{"compound": "low-cristobalite SiO2(101) (single-silanol coverage: 4.9 nm⁻²)", "system": "band of the bend of OH bonded to Hf and In (one mode per cell) at the reacting site after the step Hf-O-H* + InMe3 → Hf-O-InMe2* + CH4 (earlier: HfCl4 binds at O-H and loses Cl as HCl, then H2O replaces the grafted group's Cl with OH, releasing HCl (three times)), slab model with a cell area of 1.6 nm²", "method": "r2SCAN+rVV10", "remark": "the product may have lower forms", "relative weight of the specified vibration in the band [%]": 59}